First-principles data

At the r2SCAN+rVV10 level, triclinic C12H32Cl2MgN4O6 (P-1, #2) shows a V/N of 8.9 Å³ per atom.